Simulation summary

DD-r²SCANH gives TlMgInCl6 (space group P312) a calculated E$_{gap}$ of 6.35 eV. PBEsol+D3(BJ) gives MgZnCd$_2$Te$_4$ (space group No. 8) an enthalpy of formation of -0.40 eV/atom.